| crystal | system | functional | remark | adsorption-induced vacuum level shift [eV] |
|---|---|---|---|---|
| MoO₂Cl₂ on Si(100)-(2×1) with each dimer atom capped by a single F | molecular adsorbate, areal density 0.85 nm⁻² | r2SCAN+rVV10 | a bond of the surface opens | -0.17 |